* monoclinic hafnium oxide, Sr atom occupying a Hf lattice site complexed with a Li interstitial, charge -1, atom: Li with 5 O at 1.84 to 2.12 Å and 2 Hf at 2.43 to 2.56 Å, part of the defect: DFT (r2SCAN) Bader charge of Li (ground state) 0.82 e
* W2C (P-31m), Li migration by the vacancy mechanism, on W's site, paired with a vacancy of W: DFT (r2SCAN) Bader charge of Li (in the lowest state) 0.86 e, magnetic moment of Li (in the lowest state) 0 μB, relaxation volume (in the lowest state) -6.4 Å³, shortest Li-C distance (in the lowest state) 2.05 Å